Simulation summary

According to rev-vdW-DF2, an ordered monolayer of the carboxylic acid C11H5F17O2 (R-COOH → RCOO* + ½ H2, R = 1H,1H,2H,2H-perfluorodecyl) on bare Cu(100) surface (1-molecule cell, 2.63 molecules/nm²) (remark: this kind of calculation missed its lab check; such tilts were far too large) has a chain tilt angle from the surface normal of 51 °.
According to rev-vdW-DF2, an ordered monolayer of the thiol C12H26S (R-SH → RS* + H*, R = dodecyl, H* on a surface anion) on ($\bar{1}$11) face of bare monoclinic HfO$_{2}$ (1-molecule cell, 2.29 molecules/nm²) (remark: this kind of calculation missed its lab check; such tilts were far too large) has a chain tilt angle from the surface normal of 67 °.